First-principles data

Compound  Case  Functional  Remark  Base-10 logarithm of the forward reaction rate (s⁻¹ per vacant site) for the gaseous reactant at 1 Torr and 100 °C  Base-10 logarithm of the forward reaction rate (s⁻¹ per vacant site) for the gaseous reactant at 1 Torr and 200 °C  Base-10 logarithm of the forward reaction rate (s⁻¹ per vacant site) for the gaseous reactant at 1 Torr and 300 °C  Base-10 logarithm of the forward reaction rate (s⁻¹ per vacant site) for the gaseous reactant at 1 Torr and 400 °C  log10(kf/s⁻¹) at 100 °C starting from the adsorbed pre-reaction complex  log10(kf/s⁻¹) at 200 °C starting from the adsorbed pre-reaction complex
(101) face of α-cristobalite (SiO2) bearing 4.9 single silanols (≡Si–OH) per square nanometre  reaction O-H* + SiHMe3 → O-SiMe3* + H2 (first ligand exchange), 1.63 nm² cell  transition-state theory on HSE06-D3(BJ)//r2SCAN+rVV10  r2SCAN+rVV10 missed its lab check on barriers  -15.1  -11.7  -9.5  -7.8  -10.2  -5.6